compound & space group & theory & result \\
\hline
Cs2Sr(CO3)2 & R-3m & DFT-r2SCAN & hole mass (in the ab plane) 3.1 m_e \\
Y3Ag4InS8 & No. 166 & r2SCAN+rVV10 & hole mass (in the ab plane) 0.78 m_e; hole mass (along c) 0.65 m_e \\